Crystal & Space group & Theory & Result \\
\hline
MgSc & No. 129 & DFT (r2SCAN) & absolute value of eQV_zz/h at the magnesium nucleus 0.592 MHz; position of the highest-frequency peak in the magnesium NQR spectrum 0.178 MHz \\
BiGa₂Sc₅ & No. 140 & DFT (r2SCAN) & absolute value of eQV_zz/h at the bismuth nucleus 58.7 MHz; position of the highest-frequency peak in the bismuth NQR spectrum 9.79 MHz \\